Simulation summary

TiSeS4 (space group P2/m) by PET-OMAD-S+D3(BJ) (machine-learned potential) (remark: doubtful: it relaxed to a cell whose proportions differ from the given one's by over 8%) => heat of formation -0.69 eV/atom
Cu3V (space group #194) by DFT-LDA (remark: doubtful: it includes the strain energy of another functional's geometry) => heat of formation 0.26 eV/atom
NbCo4Ti5 (space group P4/mmm), at 3 GPa by DFT (PBEsol) => mean atomic volume 13.2 A^3/atom
Mg3AlB8 (space group P6/mmm) by SG4 => heat of formation -0.15 eV/atom